Calculated properties

Q: What does r2SCAN+rVV10 give for P42/nmc-phase ZrO2 whose cation sites are 6.25% Nd and whose O sites are 1.56% vacant, the vacancies compensating the dopant (Zr30Nd2O63 SQS supercell, one configuration, matched to the polar phase's (111) plane at -2% biaxial strain, own lowest-energy orientation)?
A: The Bader charge of Nd (average) is 2.22 e, the Bader charge of Zr (average) is 2.69 e and the Bader charge of O (average) is -1.35 e.